formula  space group  functional  formation energy [eV per atom]
CdAg2SiS2Se2  Fmm2  PBEsol  -0.4
Sn6NiCoRe4  Immm  SevenNet-0 (machine-learned potential)  0.2